Task: estimate the r2SCAN result for NaZr2N3 (space group C2/m).
Answer: theoretical density 5.53 g/cc, ΔE vs. competing phases 44 meV per atom and E_coh 6.02 eV atom⁻¹